DFT results

Mg4IrPtAl2 (space group P-6m2) (under biaxial strain of +1% in the (0001) plane) was studied in SCAN+rVV10, where its volume equals 17 Å³/atom.

C10H10Br4N2Pt (space group C2/m) was studied in rVV10 (remark: doubtful), where its hole mass (harmonic mean over directions) equals 2.693 m_e.

LaPdAl (space group Pnma) (same cell size and shape as GdPdAl) was studied in PBEsol+DMFT, where its largest lasting moment of a d shell in the paramagnet equals 0.000 μB, its largest instantaneous moment of a d shell equals 0.767 μB and its mass enhancement of the quasiparticles equals 1.004.

V2ReS6 (space group Cm) (+1.5% [010] uniaxial strain) was studied in rVV10, where its volume equals 18 Å³/atom.

AuAgPd2In2 (space group P3m1) was studied in r2SCAN, where its lattice constant a equals 4.603 Å, its lattice constant c equals 5.728 Å, its density equals 11.81 g/cm³, its mean distance to the nearest neighbour equals 2.794 Å, its shortest distance from Pd to its first shell of neighbours equals 2.752 Å and its longest distance from Pd to its first shell of neighbours equals 3.391 Å.

Within HSE06, Ti3Ta2AlC2 (space group P3m1) is found to have a density of states within about 0.2 eV of the Fermi level of 0.512 states/eV per atom.

Within LDA, Mo2Re2SSe7 (space group Cm) (+1.6% [001] uniaxial strain) is found to have a density of states within about 0.4 eV of the Fermi level of 0.203 states/eV per atom.

Within r2SCAN, Ruddlesden-Popper Ba2SnO4 ([110] axis strained by +2%, remaining dimensions unchanged) is found to have a median energy of the optical transitions of 8.826 eV, an energy relative to the unstrained cell of 3.369 meV/atom and a uniaxial stress, positive in tension of 3.611 GPa.

CH7N7O4 (space group Pc) (under biaxial strain of -0.75% in the (001) plane) was studied in HSE06+D3, where its longest distance from N to its first shell of neighbours equals 1.361 Å and its strain normal to the (001) plane equals 1.049 %.

Within r²SCAN+rVV10, Zr2HfS2Se4 (space group P3m1) (under biaxial strain of -1.5% in the (0001) plane) is found to have a median energy of the optical transitions of 3.205 eV, an energy relative to the unstrained cell of 5.582 meV/atom and a mean in-plane stress, positive in tension of -2.409 GPa.

MnWCo3 (space group Cc) (on the lattice of TaWCo3) was studied in HISS, where its density of states within about 0.2 eV of the Fermi level equals 0.349 states/eV per atom, its spin polarisation near the Fermi level equals 14.36 % and its largest spin moment on one atom equals 4.127 μB.

Within PBEsol, Cd2TaN3 (space group C2/m) ([100] axis strained by +2.4%, remaining dimensions unchanged) (remark: doubtful) is found to have a mean electron mass of 0.26 m_e.

Within LDA, Ti4Ru (space group R-3m) is found to have a reflectance at 589 nm of 58.99 %, a refractive index at 589 nm of 3.945, an extinction coefficient at 589 nm of 3.745, a refractive index at 193 nm of 0.933 and an extinction coefficient at 193 nm of 2.318.

Within r2SCAN, Au3AgIn3Sb2 (space group I-4m2) is found to have a computed band gap of 0.0 eV.

Within B3PW91, Ca4H6BrCl (space group C2/m) ([010] axis strained by +3%, remaining dimensions unchanged) is found to have a computed smallest direct gap of 3.156 eV.

Within PET-MAD-S 1.6 (machine-learned potential), InGaAs2 (space group P3m1) (under biaxial strain of +0.8% in the (10-10) plane) is found to have a volume of 26 Å³/atom.

Within rSCAN, Cu2FeSnS4 (space group Fmm2) is found to have a net moment of 0.0 μB/atom.

Within r²SCAN+D3(BJ), TiBrI2 (space group Ama2) (+1% [010] uniaxial strain) is found to have a volume of 35 Å³/atom.

Within MS2, BeCu2GeS4 (space group I-4) (remark: doubtful) is found to have a mean electron mass of 0.44 m_e.

La2Au2CuPt3 (space group Cm) was studied in r2SCAN, where its lattice constant a equals 10.83 Å, its lattice constant b equals 4.349 Å, its lattice constant c equals 6.960 Å, its density equals 13.37 g/cm³, its mean distance to the nearest neighbour equals 2.711 Å and its β of the conventional cell equals 90.64 °.

Within MACE-MPA-0 (machine-learned potential), Ag3In2 (space group C2/m) (remark: without LO-TO splitting) is found to have a top optical phonon of 162 cm-1.

Within GW (G0W0@r²SCAN), a sheet of Ge2Bi2Te5 is found to have a computed band gap of 1.2 eV.

Zr2FeAl3 (space group P63/mmc) was studied in SOGGA11 (remark: not the ground state), where its density of states within about 0.4 eV of the Fermi level equals 0.978 states/eV per atom and its spin polarisation near the Fermi level equals 4.20 %.

wurtzite MgTe (space group P63mc) (+1.8% [1-100]/[11-20] shear strain) was studied in HSE03, where its computed band gap equals 3.1 eV. When unstrained MgTe (β, wurtzite, P63mc) is measured, the band gap is 3.49 eV (direct).

Within MACE-MPA-0 (machine-learned potential), Y4Au4SiGe3 (space group Cm) (under biaxial strain of +2.4% in the (010) plane) is found to have a volume of 22 Å³/atom.

Within r2SCAN, AgCuSe2 (space group P21/c) is found to have a density of states within about 0.2 eV of the Fermi level of 0.343 states/eV per atom.

SeO2 (space group P42/mbc) was studied in M11-L, where its median energy of the optical transitions equals 7.705 eV.

Nb2C (space group P-3m1) (under biaxial strain of +1% in the (11-20) plane) was studied in PBEsol+DMFT, where its largest lasting moment of a d shell in the paramagnet equals 0.051 μB, its largest instantaneous moment of a d shell equals 1.683 μB and its mass enhancement of the quasiparticles equals 1.080.

CoIrPt4Al8 (space group C2/m) was studied in optPBE-vdW, where its density of states within about 0.4 eV of the Fermi level equals 0.203 states/eV per atom.

Within SOGGA, BaMgBiF (space group P4/nmm) is found to have a hole mass (harmonic mean over directions) of 0.320 m_e.

CsRbK2Pt2Te4 (space group C2) was studied in optB88-vdW, where its computed band gap equals 0.9 eV.

Au4Ag2Cd3 (space group C2/m) ((010) in-plane biaxial strain of -2.4%, no out-of-plane cell relaxation) was studied in r2SCAN, where its density of states within about 0.2 eV of the Fermi level equals 0.281 states/eV per atom, its energy relative to the unstrained cell equals 18.77 meV/atom and its mean in-plane stress, positive in tension equals -7.196 GPa.